Calculated properties

Crystal  Symmetry  Case  Method  Result
CuSnBi  P63mc  -  HSE  density of states within about 0.2 eV of the Fermi level 0.377 states/eV per atom
Hf2Pt3  I4/mmm  -  GGA-PBEsol  density of states within about 0.2 eV of the Fermi level 0.443 states/eV per atom
IrGa<sub>2</sub>  Fm-3m, #225  -  rMGGAC  density of states within about 0.2 eV of the Fermi level 0.440 states/eV per atom; mean Fermi velocity 8.707 10⁵ m/s
Ta<sub>4</sub>W  R-3m, #166  -4.5% uniaxial deformation along [11-20], cell otherwise fixed  r2SCAN+SOC  density of states within about 0.2 eV of the Fermi level 0.994 states/eV per atom; energy relative to the unstrained cell 37.65 meV/atom; uniaxial stress, positive in tension -16.02 GPa
ordered Si<sub>1.5</sub>Ge<sub>0.5</sub>C  I-4m2, #119  (100) biaxial strain, ε = -1.5%  GFN1-xTB (tight binding)  density of states within about 0.2 eV of the Fermi level 0.077 states/eV per atom
HfTiMoPt  P4mm, #99  -  TM  density of states within about 0.2 eV of the Fermi level 0.718 states/eV per atom; mean Fermi velocity 3.583 10⁵ m/s
LiAg<sub>2</sub>Ge  Fm-3m, #225  -  MS2  density of states within about 0.2 eV of the Fermi level 0.239 states/eV per atom; mean Fermi velocity 10.69 10⁵ m/s
ordered Nb<sub>0.875</sub>Ta<sub>0.125</sub>  I4/mmm, #139  -  OFR2  density of states within about 0.2 eV of the Fermi level 1.498 states/eV per atom
TaFe<sub>3</sub>Ni<sub>2</sub>  Fmm2, #42  -  DFT-LDA  density of states within about 0.2 eV of the Fermi level 0.951 states/eV per atom; spin polarisation near the Fermi level -50.32 %; largest spin moment on one atom 2.414 μB
Ba<sub>2</sub>IrO<sub>4</sub>  I4/mmm, #139  +3.6% [100]/[001] shear strain  LAK  density of states within about 0.2 eV of the Fermi level 0.506 states/eV per atom
tricopper antimonide  I4/mmm, #139  with the lattice vectors of Ni<sub>3</sub>Sb  vdW-DF-cx  density of states within about 0.2 eV of the Fermi level 0.347 states/eV per atom; mean Fermi velocity 8.529 10⁵ m/s
BiSbAs<sub>2</sub>  R3m, #160  +0.5% [1-100] uniaxial strain  rVV10  density of states within about 0.2 eV of the Fermi level 0.175 states/eV per atom; mean Fermi velocity 4.845 10⁵ m/s; energy relative to the unstrained cell 0.133 meV/atom; uniaxial stress, positive in tension 0.288 GPa